{"formula": "Zn3PI3", "sg": "Pm", "xc": "PBEsol+U", "hole eff. mass (directional harmonic avg.) [m₀]": 0.643}
{"formula": "Mg2Zn3O5", "sg": "R3m", "xc": "GGA-PBEsol", "hole eff. mass (directional harmonic avg.) [m₀]": 0.741}
{"formula": "HfSi₂GeO₈", "sg": "Cmm2, orthorhombic", "xc": "DFT-LDA", "hole eff. mass (directional harmonic avg.) [m₀]": 1.682}
{"formula": "TiPtS2Se2", "sg": "C2/m", "xc": "r2SCAN meta-GGA", "remark": "doubtful: the gap is so narrow that the bands may be inverted", "hole eff. mass (directional harmonic avg.) [m₀]": 0.202}
{"formula": "CsZnSb", "sg": "R3m, rhombohedral", "xc": "DFT-LDA", "hole eff. mass (directional harmonic avg.) [m₀]": 0.092, "shear modulus (VRH average) [GPa]": 9.97, "E_VRH [GPa]": 26.72, "stiffness matrix element C11 [GPa]": 71.51, "stiffness matrix element C12 [GPa]": 24.04}
{"formula": "Na₂HgGeSSe₃", "sg": "Cm, monoclinic", "xc": "GGA-PBEsol", "remark": "doubtful", "hole eff. mass (directional harmonic avg.) [m₀]": 0.937}
{"formula": "aluminum niobate", "sg": "Cmmm, orthorhombic", "xc": "AM05", "hole eff. mass (directional harmonic avg.) [m₀]": 1.652}
{"formula": "Na₂InPS₄", "sg": "I-42m, tetragonal", "xc": "GGA-PBEsol", "hole eff. mass (directional harmonic avg.) [m₀]": 1.511}